Q: What does r²SCAN give for Y₄SnSbS₂ (P2/m)?
A: The average distance d<sub>avg</sub> from S to the 6 nearest atoms is 2.886 Å.

Task: estimate the OFR2 result for a Hf-on-Y substitution in intermetallic YNi<sub>2</sub>Zn<sub>3</sub> (P6/mmm) (1 out of 6).
Answer: N(E) within ~0.4 eV of E<sub>F</sub> 0.596 states/eV per atom